Cu$_{2}$ZnSiSe$_{4}$ (space group Pmn2$_{1}$) was studied in r²SCAN, where its Frohlich mass (hole) equals 0.74 mₑ and its Fröhlich effective mass for electrons equals 0.14 mₑ.
Within r²SCAN, CuRhO2 (space group P63/mmc) (at 600 K) is found to have a lattice contribution to the thermal conductivity along a within one grain of size 100 nm of 20 W m⁻¹ K⁻¹, a lattice contribution to the thermal conductivity along b within one grain of size 100 nm of 20 W m⁻¹ K⁻¹ and a lattice thermal conductivity κ$_{L}$ of an individual 100 nm crystallite along the c axis of 20 W m⁻¹ K⁻¹.